First-principles data

Tl-1212 Ba2Cu2O7PrTl | r2SCAN shifted to the HSE06 gap (remark: 4f levels left out) | computed onset energy in excess of the band gap E_g: 0.00 eV | absorption threshold for vertical transitions at α = 10 μm⁻¹: 2.94 eV | α_dir(589 nm): 0.00 per μm | ideal solar cell efficiency for a 0.5 μm thick absorber with direct absorption only: 13.9 %
orthorhombic AuGe3Te4 [#44] | r2SCAN+rVV10 | mean Bader effective charge Q_B of Au: -0.22 e | mean Bader effective charge Q_B of Ge: 0.39 e | mean Bader effective charge Q_B of Te: -0.23 e
tetragonal Co2Sb2Sr [#139] | r2SCAN | intraband plasma frequency: 3.97 eV | rms band velocity at the Fermi level: 5.38 ×10⁵ m/s | product of resistivity and mean free path: 18.0 ×10⁻¹⁶ Ω m² | minimum plasma frequency: 3.75 eV | largest principal value of ω_p: 4.39 eV | resistivity scaling figure of merit ρλ for the best axis: 16.0 ×10⁻¹⁶ Ω m²
monoclinic PRhSe [#14] | r2SCAN shifted to the HSE06 gap | long-wavelength refractive index: 3.99 | ion-clamped dielectric constant: 15.9 | n at 589 nm: 4.97 | Δn(λ → ∞): 0.202 | birefringence at 589 nm: 0.645 | absorption threshold for vertical transitions at α = 1 μm⁻¹: 1.56 eV